First-principles data

| formula | case | functional | remark | principal ⁶⁹Ga hyperfine value (smallest in size) [MHz] | principal ⁶⁹Ga hyperfine value (middle in size) [MHz] | principal ⁶⁹Ga hyperfine value (largest in size) [MHz] |
|---|---|---|---|---|---|---|
| wurtzite GaN | W$_{\mathrm{i}}$, charge +2, spin 1, about Cs symmetry, nucleus: Ga with 4 N at 1.89 to 2.05 Å and 1 Ga at 2.62 Å, 3.25 Å from the atom with the most spin, mean of 2 alike | HSE06 | the isotropic part lacks core polarization | 31.0 | 31.5 | 35.9 |